Simulation summary

- monoclinic As₂Te₃, Ge substitutional on Te, on the 4i site with 3 As neighbours at a mean 2.80 Å: DD-RSH-CAM (remark: this charge state isn't settled) distance from the Ge atom to its nearest neighbour, As (charge +2) 2.53 Å, displacement of the Ge atom from the lattice site (charge +2) 1.41 Å, distance from the Ge atom to its nearest neighbour, As (charge -2) 2.54 Å, displacement of the Ge atom from the lattice site (charge -2) 0.25 Å